Computed values

When K on Ba's site in Ba2AlNbO6 [Fm-3m] is calculated with r2SCAN with HSE06 band edges, the N_unpaired (q = +1) is 0.00, the N_unpaired (q = 0) is 1 and the N_unpaired (q = -1) is 0.00.
We ran DFT-HSE06 on a H–Mg defect pair (H_i–Mg_Ga) in zinc blende GaP and found that its E_bind (p-type limit, E_F = E_v, positive if bound) is 0.78 eV, its E_bind (E_F = E_v + E_g/2, positive if bound) is 0.78 eV, its E_bind (n-type limit, E_F = E_c, positive if bound) is -0.20 eV and its E_bind (neutral pair from neutral constituents, positive if bound) is 2.41 eV.